Calculated properties

gaseous Hf(NMe2)3(OiPr), name: tris(dimethylamido)(isopropoxo)hafnium by B2GP-PLYP-D3(BJ)//ωB97X-D3(BJ) (remark: not checked against measurements; the ion is at best metastable) → adiabatic electron affinity EA_ad -0.68 eV, vertical detachment energy (VDE) of the anion 0.41 eV
gaseous HCOCl, name: formyl chloride by CCSD(T)//ωB97X-D3(BJ) (remark: not checked against measurements) → EA_ad (anion is a loosely bound fragment complex) 0.65 eV, vertical detachment energy of the anion (weakly bound fragments) 3.36 eV
gaseous TeHCl, name: chlorohydridotellurium by r²SCAN-D4//ωB97X-D3(BJ) (remark: this method's mean absolute error is over its lab check's limit) → adiabatic electron affinity EA_ad 1.84 eV
gaseous CF3I, name: trifluoroiodomethane by CCSD(T)//ωB97X-D3(BJ) (remark: not checked against measurements) → adiabatic electron affinity EA_ad 1.16 eV
gaseous TiF3(SMe2), name: (dimethyl sulfide)trifluorotitanium by ωB97M-V//ωB97X-D3(BJ) (remark: not checked against measurements; spin-contaminated) → EA_ad (anion is a loosely bound fragment complex) 0.54 eV
gaseous B(CH2SiMe3)Cl2, name: dichloro(trimethylsilylmethyl)borane by ωB97M-V//ωB97X-D3(BJ) (remark: not checked against measurements; the ion is at best metastable) → adiabatic electron affinity EA_ad -0.08 eV, vertical detachment energy (VDE) of the anion 1.03 eV
gaseous SnMe3(NH2), name: amidotrimethyltin by PBE0-D3(BJ)//ωB97X-D3(BJ) (remark: not checked against measurements; the ion is at best metastable) → adiabatic electron affinity EA_ad -0.52 eV, vertical detachment energy (VDE) of the anion 0.66 eV
gaseous BMe3(OH2), name: aquatrimethylboron by PBE0-D3(BJ)//ωB97X-D3(BJ) (remark: not checked against measurements; the ion is at best metastable; a dipole-bound anion wouldn't show in this basis) → EA_ad (anion is a loosely bound fragment complex) -0.57 eV
gaseous SnMe3(SiH3), name: trimethyl(silyl)tin by r²SCAN-D4//ωB97X-D3(BJ) (remark: not checked against measurements; the ion is at best metastable) → adiabatic electron affinity EA_ad -0.07 eV, vertical detachment energy (VDE) of the anion 1.02 eV
gaseous SiMeCl2, name: dichloro(methyl)silicon by PBE0-D3(BJ)//ωB97X-D3(BJ) (remark: this method's mean absolute error is over its lab check's limit) → adiabatic electron affinity EA_ad 2.05 eV
gaseous TiCl3(OH), name: trichloro(hydroxo)titanium by CCSD(T)//ωB97X-D3(BJ) (remark: not checked against measurements; a large triples correction) → adiabatic electron affinity EA_ad 2.26 eV, vertical detachment energy (VDE) of the anion 2.83 eV
gaseous Mo(OAc)2, name: bis(acetato)molybdenum by PBE0-D3(BJ)//ωB97X-D3(BJ) (remark: not checked against measurements; a ground state's spin is unsure) → adiabatic electron affinity EA_ad 0.33 eV, vertical detachment energy (VDE) of the anion 2.37 eV